Computed values

Task: estimate the r²SCAN and r²SCAN+rVV10 result for SeO2 (Cc) (remark: signs depend on the cell's orientation).
Answer: lattice contribution to the linear electro-optic coefficient r11 -6.52 pm/V, lattice contribution to the linear electro-optic coefficient r51 -6.19 pm/V, lattice contribution to the linear electro-optic coefficient r23 3.75 pm/V, lattice contribution to the linear electro-optic coefficient r33 2.14 pm/V, lattice contribution to the linear electro-optic coefficient r53 -2.13 pm/V and lattice contribution to the linear electro-optic coefficient r62 1.94 pm/V

Q: What does r²SCAN give for SbO2 (Pna21) (remark: signs depend on the cell's orientation)?
A: The lattice contribution to the linear electro-optic coefficient r51 is -1.51 pm/V, the lattice contribution to the linear electro-optic coefficient r23 is 1.25 pm/V, the lattice contribution to the linear electro-optic coefficient r33 is 1.14 pm/V, the lattice contribution to the linear electro-optic coefficient r42 is 0.36 pm/V and the lattice contribution to the linear electro-optic coefficient r13 is 0.13 pm/V.

Task: estimate the r²SCAN and r²SCAN+rVV10 result for Ba4As2S (I-42d) (remark: signs depend on the cell's orientation).
Answer: lattice contribution to the linear electro-optic coefficient r63 -0.76 pm/V and lattice contribution to the linear electro-optic coefficient r41 -0.80 pm/V

Q: What does r²SCAN give for KSb4F13 (I-4) (remark: signs depend on the cell's orientation)?
A: The lattice contribution to the linear electro-optic coefficient r63 is 8.83 pm/V, the lattice contribution to the linear electro-optic coefficient r13 is -7.22 pm/V, the lattice contribution to the linear electro-optic coefficient r51 is -5.25 pm/V and the lattice contribution to the linear electro-optic coefficient r41 is -0.49 pm/V.

Task: estimate the r²SCAN result for GeSiON2 (P21) (remark: signs depend on the cell's orientation).
Answer: lattice contribution to the linear electro-optic coefficient r22 -0.07 pm/V, lattice contribution to the linear electro-optic coefficient r32 0.38 pm/V, lattice contribution to the linear electro-optic coefficient r61 0.04 pm/V, lattice contribution to the linear electro-optic coefficient r12 -0.11 pm/V, lattice contribution to the linear electro-optic coefficient r43 0.15 pm/V and lattice contribution to the linear electro-optic coefficient r52 0.36 pm/V

Task: estimate the r²SCAN result for Li2TaNbO6 (P4mm) (remark: signs depend on the cell's orientation).
Answer: lattice contribution to the linear electro-optic coefficient r51 15.6 pm/V, lattice contribution to the linear electro-optic coefficient r33 9.08 pm/V and lattice contribution to the linear electro-optic coefficient r13 4.86 pm/V

Task: estimate the r²SCAN result for Cd2SnSiP4 (I-4) (remark: signs depend on the cell's orientation).
Answer: lattice contribution to the linear electro-optic coefficient r41 -0.06 pm/V, lattice contribution to the linear electro-optic coefficient r63 0.04 pm/V, lattice contribution to the linear electro-optic coefficient r51 -0.06 pm/V and lattice contribution to the linear electro-optic coefficient r13 -0.16 pm/V

Task: estimate the r²SCAN and r²SCAN+rVV10 result for Tl2CdSnTe4 (I-42m) (remark: signs depend on the cell's orientation).
Answer: lattice contribution to the linear electro-optic coefficient r41 2.39 pm/V and lattice contribution to the linear electro-optic coefficient r63 -0.23 pm/V

Q: What does r²SCAN give for ZnP2 (Pna21) (remark: signs depend on the cell's orientation)?
A: The lattice contribution to the linear electro-optic coefficient r42 is 0.28 pm/V, the lattice contribution to the linear electro-optic coefficient r23 is -0.21 pm/V, the lattice contribution to the linear electro-optic coefficient r33 is -0.15 pm/V, the lattice contribution to the linear electro-optic coefficient r13 is 0.00 pm/V and the lattice contribution to the linear electro-optic coefficient r51 is -0.07 pm/V.

Q: What does r²SCAN and r²SCAN+rVV10 give for sulvanite-type Cu3VTe4 (P-43m) (remark: signs depend on the cell's orientation)?
A: The lattice contribution to the linear electro-optic coefficient r41 is -0.57 pm/V.

Q: What does r²SCAN give for Pb2ZrTiO6 (Cm) (remark: signs depend on the cell's orientation)?
A: The lattice contribution to the linear electro-optic coefficient r53 is 24.0 pm/V, the lattice contribution to the linear electro-optic coefficient r33 is -11.7 pm/V, the lattice contribution to the linear electro-optic coefficient r11 is 8.75 pm/V, the lattice contribution to the linear electro-optic coefficient r23 is -7.53 pm/V, the lattice contribution to the linear electro-optic coefficient r13 is 5.17 pm/V and the lattice contribution to the linear electro-optic coefficient r31 is 3.58 pm/V.

Q: What does r²SCAN give for half-Heusler LiZnAs (F-43m) (remark: signs depend on the cell's orientation)?
A: The lattice contribution to the linear electro-optic coefficient r41 is 1.39 pm/V.